BaTiO₃ (space group C222₁, no. 20), lithium substitutional on titanium (Li_{Ti}) (site 1 of 2), site fraction 1/6; PBEsol; lattice constant a: 5.711 Å; b: 9.881 Å; lattice parameter c: 14.08 Å; average distance from the dopant site to its 6 nearest neighbors: 2.100 Å; relative change in volume per atom: 1.667 %
P₂WO₈ (space group P-3m1, no. 164), isolated sheet, 1 monolayer; r2SCAN+rVV10; formation energy: -2.13 eV per atom
Pd4Au2Cu5 (space group C2/m); PBEsol; electronic DOS in a window of about ±0.4 eV centered on the Fermi energy: 0.451 states/eV per atom; VRH shear modulus G: 48.93 GPa; polycrystalline Young's modulus (Hill): 134.7 GPa; VRH Poisson's ratio: 0.377; isotropic aggregate V_P: 4.431 km/s; S-wave velocity of the polycrystalline material: 1.971 km/s
MgNbCo₂ (space group Fm-3m, no. 225), (110)-oriented surface, 6.3 Å thick film; HSE06; workfunction: 4.36 eV
HfNiAl₅ (space group P4/mmm, no. 123), neutral interstitial hydrogen atom (Hᵢ), 28-atom supercell, elemental reference states; r2SCAN+rVV10; E_f: 0.17 eV
In₇PAsSb₅ (space group P1, no. 1), neutral indium monovacancy (V_{In}) (site 2 of 7), 28-atom supercell; r²SCAN; average displacement of first-nearest-neighbor atoms away from the defect site: -0.448 Å; max. displacement of host atoms: 0.699 Å
CaHgSn (space group P63mc), (10-10) surface, 16.6 Å film; HSE12s; electronic DOS in a window of about ±0.2 eV centered on the Fermi energy: 0.262 states/eV per atom
Au₃Ge₂ (space group P-1, no. 2); r²SCAN; volume per atom: 18.9 Å3/atom
Ta₈Ni (space group I4/mmm, no. 139); optB88-vdW; electronic DOS in a window of about ±0.2 eV centered on the Fermi energy: 0.874 states/eV per atom
HfPt2Cu (space group I4/mmm), (100) surface, 4.0 Å film; HSE06 (remark: doubtful: it includes the strain energy of another functional's geometry); surface formation energy: 2.20 J m⁻²
Rb₂PbTe₂ (space group Ibam, no. 72), indium substitutional on lead (In_{Pb}), site fraction 1/6; r2SCAN+rVV10; total spin moment m_s of the cell: 1 μ_B; largest atomic spin magnetic moment: 0.211 μ_B
WPt₂Ni₂ (space group C2/m, no. 12), (100)-oriented surface, 9.0 Å thick film; r²SCAN; surface formation energy: 3.12 J m⁻²
BaIrGe₃ (space group I4mm, no. 107), lead substitutional on germanium (Pb_{Ge}) (4-fold site), site fraction 1/15; PBEsol; electronic DOS in a window of about ±0.4 eV centered on the Fermi energy: 0.399 states/eV per atom
Mo2S3Te (space group C2/m); HSE06; theoretical largest energy gap near the Fermi level: 1.085 eV; theoretical energy gap between occupied and unoccupied states: 1.085 eV
Y9Zn2Ga (space group Cmmm); HSE06; isotropic aggregate V_P: 4.361 km/s; S-wave velocity of the polycrystalline material: 2.591 km/s; θ_D from elastic constants: 278.9 K
ZrTiAs, film with its surfaces parallel to the (100) planes, film thickness ~8 Å; PBEsol; lattice constant a: 3.742 Å; b: 14.74 Å; mean nearest-neighbor separation: 2.682 Å; vertical distance between the top and bottom atoms: 5.852 Å
MgCd₃Se₂Te₂ (space group P3m1, no. 156), chlorine substitutional on selenium (Cl_{Se}) (site 1 of 4), site fraction 1/12; WC (remark: doubtful: the moment doesn't fit the electron count, so bands are partly filled on this k-mesh); total spin moment m_s of the cell: 0.548 μ_B; largest atomic spin magnetic moment: 0.064 μ_B
GaAl3N2As2 (space group Pm), neutral N vacancy (next to 4 Al), 32-atom cell; r²SCAN; average displacement of first-nearest-neighbor atoms away from the defect site: 0.007 Å; max. displacement of host atoms: 0.256 Å
PdZrSb2, (100) film, about 8 Å thick (on the ordered crystal's own axes), with Bi for the outermost Sb; PBEsol; workfunction: 4.16 eV
MgY₂S₃ (space group I4/mmm, no. 139), (110)-oriented surface, 10.7 Å thick film; PBEsol; surface formation energy: 0.68 J m⁻²
NaICl₂ (space group P6₃/mmc, no. 194), selenium substitutional on iodine (Se_{I}), site fraction 1/8; vdW-DF2; total spin moment m_s of the cell: 1.003 μ_B; largest atomic spin magnetic moment: 0.467 μ_B
In3S4 (space group P-1), Se substituting for S (5-fold site), 1 in 20; PBEsol; substitution energy: 0.16 eV
LaIr₂Al₂ (space group P4/nmm, no. 129), (100)-oriented surface, 8.5 Å thick film; r2SCAN+D3(BJ); electronic DOS in a window of about ±0.2 eV centered on the Fermi energy: 0.567 states/eV per atom
Ca₂Au₂Zn (space group P4/mbm, no. 127), (100)-oriented surface, 11.0 Å thick film; PBEsol+D3 (remark: doubtful: it includes the strain energy of another functional's geometry); surface formation energy: 1.25 J m⁻²